Computed values

1. Pt5Pd (space group Cmmm): BLYP formation energy -0.02 eV per atom
2. BiCuO2 (space group #194): SevenNet-l3i5+D3(BJ) (machine-learned potential) formation energy -0.84 eV per atom
3. GaAlNP (space group Pmc21): PET-MAD-S 1.6 (machine-learned potential) formation energy -0.70 eV per atom
4. Y6AlSnC2 (space group #225): PBEsol formation energy -0.61 eV per atom